Simulation summary

Q: What does HSE give for Ac<sub>4</sub>Pd<sub>2</sub>ThTe<sub>8</sub> (space group I-4, No. 82)?
A: The calculated least direct gap is 1.60 eV.

Task: estimate the r²SCAN result for Mg2Pt6B (space group Fm-3m).
Answer: magnetic moment 0.00 μB/atom

Task: estimate the r²SCAN result for double perovskite Ca<sub>2</sub>MgWO<sub>6</sub>.
Answer: formation energy -3.03 eV/atom

Task: estimate the r²SCAN result for Ni<sub>2</sub>CuZn (space group Pmma, No. 51).
Answer: shear modulus 69 GPa and Young's modulus 184 GPa

Task: estimate the r²SCAN result for the (110) surface of NbPd2 (space group I4/mmm).
Answer: work function 4.66 eV

Q: What does HSE give for CsNaMoO4 (space group F-43m)?
A: The calculated least direct gap is 5.70 eV.

Task: estimate the r²SCAN result for CaRu<sub>2</sub>O<sub>6</sub> (0001) (space group P-31m, No. 162).
Answer: surface energy 0.86 J/m2

Q: What does r²SCAN, for its lowest face give for Ta<sub>21</sub>Se<sub>4</sub>S<sub>3</sub> (space group Cm, No. 8)?
A: The surface energy is 0.26 J/m² and the work function is 3.48 eV.

Q: What does r²SCAN give for Hf<sub>2</sub>Ta<sub>4</sub>Rh<sub>5</sub>Ir<sub>2</sub>Sb<sub>7</sub> (20-1) (space group C2, No. 5)?
A: The surface energy is 1.67 J/m2.

Task: estimate the the study of a defect (r²SCAN+rVV10, against HSE06's band edges) result for interstitial H in NbTeSeI<sub>2</sub> (space group P-1, No. 2).
Answer: defect's formation energy in mid-gap, under the growth that favours it 1.53 eV

Task: estimate the HSEsol result for Mg11Hg4PdTe16 (space group I-42m).
Answer: formation energy -0.74 eV/atom

Task: estimate the r²SCAN result for Sr<sub>3</sub>Ga<sub>2</sub>SnGe<sub>3</sub>O<sub>14</sub> (10-10) (space group P321, No. 150).
Answer: ionization potential 6.00 eV